When Zr2WMoS8 in P3m1 is calculated with PBE+D3(BJ), the density of states within about 0.4 eV of the Fermi level is 0.157 states/eV per atom.